Calculated properties

orthorhombic nickel germanide in Pnma, No. 62, (010) surface, 5.2 Å film by r2SCAN => work function 4.58 eV
monoclinic copper(II) fluoride in P21/c, No. 14, (001) surface, 4.7 Å film by RPBE => work function 7.28 eV